Computed values

r²SCAN+rVV10 gives the reaction Ga(CH3)3(g) → Ga(CH3)2* + CH3* (dissociative adsorption; Ga(CH3)2 goes to the As atom and CH3 to the In atom) at a threefold atom at the trench's edge and the dimer atom that it bears (bare In and bare As) on clean β2(2×4)-reconstructed InAs(001) (in-plane supercell area 2.96 nm²) a length of the new Ga-As bond in the product of 2.48 Å and a length of the new C-In bond in the product of 2.17 Å.